DFT results

B2GP-PLYP-D3(BJ)//ωB97X-D3(BJ) run on unimolecular gas-phase decomposition of SiH2(OSiH3) to SiH2 + SiH3O (remark: not checked against measurements) finished: D_0 = 4.62 eV
ωB97M-V//ωB97X-D3(BJ) run on the gas-phase dissociation GeF3(NH2) → GeF3 + NH2 (remark: not checked against measurements) finished: D_0 = 3.82 eV
ωB97M-V//ωB97X-D3(BJ) run on the gas-phase dissociation Ti(NCO)4 → Ti(NCO)3 + NCO (remark: not checked against measurements) finished: D_0 = 3.89 eV
B2GP-PLYP-D3(BJ)//ωB97X-D3(BJ) run on Cl atom loss from gaseous TaCl4I to form TaCl3I (remark: not checked against measurements) finished: D_0 = 3.70 eV
r²SCAN-D4//ωB97X-D3(BJ) run on the gas-phase dissociation BMe2(NEt2) → BMe2 + NEt2 (remark: not checked against measurements) finished: D_0 = 4.85 eV
r²SCAN-D4//ωB97X-D3(BJ) run on the gas-phase dissociation CNMe → CN + CH3, parent molecule: methyl isocyanide (remark: not checked against measurements) finished: D_0 = 4.01 eV
r²SCAN-D4//ωB97X-D3(BJ) run on the gas-phase dissociation VCp → V + Cp (remark: not checked against measurements; a ground state's spin is unsure) finished: D_0 = 4.01 eV
ωB97M-V//ωB97X-D3(BJ) run on Sn + S dissociation channel of the isolated SnS molecule (remark: not checked against measurements; an atom's spin-orbit lowering may be too small) finished: D_0 = 4.78 eV
r²SCAN-D4//ωB97X-D3(BJ) run on gas-phase dissociation SeH(OtBu) → SeH + OtBu (remark: not checked against measurements) finished: D_0 = 2.05 eV
B2GP-PLYP-D3(BJ)//ωB97X-D3(BJ) run on the gas-phase dissociation SbFBr → SbF + Br (remark: not checked against measurements) finished: D_0 = 2.77 eV
B2GP-PLYP-D3(BJ)//ωB97X-D3(BJ) run on gas-phase dissociation Rh(NH2)(chd) → Rh(NH2) + chd, chd: 1,3-cyclohexadiene (remark: not checked against measurements) finished: D_0 = 3.45 eV
r²SCAN-D4//ωB97X-D3(BJ) run on gas-phase dissociation SiMe(NH2) → SiMe + NH2 (remark: not checked against measurements) finished: D_0 = 4.32 eV